First-principles data

When NaMgTeI (P3m1) is calculated with r2SCAN+rVV10, the formation energy is -1.20 eV per atom.
We ran r2SCAN + spin-orbit coupling on Ge7Si9 (P1) and found that its valence split off energy is 0.16 eV, its valence spin splitting is 0.00 meV and its conduction spin splitting is 0.00 meV.